First-principles data

InGaZnO4 (amorphous, low density, 4.75 g/cm³), O atom (bonded to 2 In and 1 Zn; 3.25 Å from the defect) at interstitial H (charge -1; as a hydroxyl; nearest metals Ga at 2.4 Å, Zn at 2.7 Å, In at 2.7 Å, In at 2.9 Å and Ga at 2.9 Å) by HSE06 on r2SCAN geometries (remark: such values missed their lab check; a learned potential made the glass; it may ionize in a larger cell; metals trap two of the electrons, and in HSE06 such forms are almost never as stable as charge +1) → ¹⁷O quadrupole coupling C_Q (eQV_zz/h) 5.29 MHz
α-quartz silicon(IV) oxide, nearest-neighbor C_O–Ga_Si pair, -1 charge state, S = 1, near-C1 symmetry by PBEsol on HSE06 geometries → net unpaired spin on all carbon atoms combined 1.65 electrons, net unpaired spin on all gallium atoms combined 0.03 electrons, net unpaired spin on all oxygen atoms combined 0.23 electrons, net unpaired spin on all silicon atoms combined 0.09 electrons